Computed values

crystal, space group, system, method, result
KFeO2, Pna21, transition: Néel, "r²SCAN linear response, mean field", Néel temperature in the mean-field approximation (linear response) 1549 K
Sr2Fe2O5, "Cmmm, no. 65", -, "r²SCAN linear response, mean field", Néel temperature in the mean-field approximation (linear response) 1189 K
LiMn(O2)(PO4), "P4_2/m, no. 84", transition: Néel, r²SCAN+U linear response, Néel temperature in the mean-field approximation (linear response) 99 K; θCW (linear response) -61 K; magnon bandwidth from linear-response theory 21 meV; spin-wave velocity (linear response) 8.1 km s⁻¹
CuMnGaS3, Cm, -, "r²SCAN linear response, mean field", Néel temperature in the mean-field approximation (linear response) 235 K
CsFe2Te3, Cmcm, transition: Néel, "r²SCAN linear response, mean field", Néel temperature in the mean-field approximation (linear response) 1555 K
SrLaCuCoO5, "Pmm2, no. 25", -, "r²SCAN linear response, mean field", Néel temperature in the mean-field approximation (linear response) 898 K
MgVICl3, "P2/m, no. 10", -, "r²SCAN linear response, mean field", Néel temperature in the mean-field approximation (linear response) 561 K
K2MnCl5, "P4/mmm, no. 123", -, "r²SCAN linear response, mean field", Néel temperature in the mean-field approximation (linear response) 262 K
Cs2CoVCl6, "P-3m1, no. 164", transition: Néel, "r²SCAN linear response, mean field", Néel temperature in the mean-field approximation (linear response) 439 K
Rb7Pd6PtF21, "R-3, no. 148", -, "r²SCAN linear response, mean field", Néel temperature in the mean-field approximation (linear response) 1066 K
orthorhombic La2CoO4, -, -, "r²SCAN linear response, mean field", Néel temperature in the mean-field approximation (linear response) 325 K
CaCrO2, "P4/mmm, no. 123", -, "r²SCAN linear response, mean field", Néel temperature in the mean-field approximation (linear response) 1131 K